Calculated properties

| Compound | Space group | Case | Functional | Remark | Result |
|---|---|---|---|---|---|
| amorphous Al2O3 film on amorphous InGaZnO4 | - | O atom (bonded to 1 H at 0.99 Å and 2 Al at 1.77 to 1.99 Å; bonded to the added H; 4.1 Å into the amorphous Al2O3 from the interface) at an O vacancy with added H (charge +3; 3.4 Å into the amorphous Al2O3 from the interface) in a stack | HSE06 ΔSCF | atoms' shifts narrowly missed their lab check; one small model of the interface; includes a wider rearrangement of the stack; atoms move off their sites; the passivant doesn't stay bonded at the defect | core-level shift (CLS) of O 1s from its mean binding energy inside the pristine (defect-free) amorphous Al2O3 1.52 eV |
| rhombohedral LaAlO3 | R-3c | Si on Al's site next to interstitial H, charge 0, atom: O with 1 Si at 1.72 Å and 4 La at 2.33 to 3.14 Å, 1.7 Å from the defect | PBEsol ΔSCF on r2SCAN geometries | such values missed their lab check | ΔBE(O 1s) vs. defect-free bulk -0.34 eV |